{"formula": "hexagonal close-packed Zr", "case": "uniaxial strain ∥ [0001]: +1%, transverse dimensions constant", "xc": "GGA-PBE", "near-Fermi-level density of states (DOS, window half-width ≈ 0.2 eV) [states/eV per atom]": 1.047, "⟨v_F⟩ [10⁵ m/s]": 2.836, "strain energy [meV/atom]": 1.065, "tension-positive uniaxial stress [GPa]": 1.568}
{"formula": "As4O4SeTe", "sg": "C2/m", "xc": "GGA-PBEsol", "near-Fermi-level density of states (DOS, window half-width ≈ 0.2 eV) [states/eV per atom]": 0.027}